Computed values

Calculations on Sc4N2Se3 (C2/m) with HSE yield a high-frequency relative permittivity of 7.01, an index of refraction (n) of 2.65, an optical anisotropy Δn of 0.117, a reflectivity below the band gap of 0.204 and a clamped-ion polarisability of 27.3 Å³ per formula unit.

With r²SCAN+U and HSE06, we obtain for Al2VO(BO3)2 (R32) a high-frequency relative permittivity of 2.57, an ε0 − ε∞ of 2.45, an index of refraction (n) of 1.60, an optical anisotropy Δn of 0.105, a reflectivity below the band gap of 0.054 and a clamped-ion polarisability of 11.8 Å³ per formula unit.

With HSE, we obtain for Bi4Cu3V2O14 (P-1) a high-frequency relative permittivity of 4.98, an index of refraction (n) of 2.23, an optical anisotropy Δn of 0.133, a reflectivity below the band gap of 0.145 and a clamped-ion polarisability of 42.0 Å³ per formula unit.

With r²SCAN+U, we obtain for Ta3TiO6 (R-3) a high-frequency relative permittivity of 9.40, an ε0 − ε∞ of 11.7, an index of refraction (n) of 3.07, an optical anisotropy Δn of 0.309, a reflectivity below the band gap of 0.258 and a clamped-ion polarisability of 22.9 Å³ per formula unit.

With r²SCAN, we obtain for CdMgGe2P4 (I-4) a high-frequency relative permittivity of 9.50, an ε0 − ε∞ of 2.27, an index of refraction (n) of 3.08, an optical anisotropy Δn of 0.043, a reflectivity below the band gap of 0.260 and a clamped-ion polarisability of 31.4 Å³ per formula unit.

With HSE, we obtain for KSn4P3O12 (R3c) a high-frequency relative permittivity of 3.19, an index of refraction (n) of 1.79, an optical anisotropy Δn of 0.011, a reflectivity below the band gap of 0.080 and a clamped-ion polarisability of 34.6 Å³ per formula unit.

Calculations on MgBaO2 (P4/nmm) with r²SCAN yield a high-frequency relative permittivity of 3.69, an ε0 − ε∞ of 15.7, an index of refraction (n) of 1.92, an optical anisotropy Δn of 0.050, a reflectivity below the band gap of 0.100 and a clamped-ion polarisability of 6.82 Å³ per formula unit.

Calculations on MnCa2As2 (Cmc21) with HSE yield a high-frequency relative permittivity of 8.20, an index of refraction (n) of 2.86, an optical anisotropy Δn of 0.067, a reflectivity below the band gap of 0.233 and a clamped-ion polarisability of 20.6 Å³ per formula unit.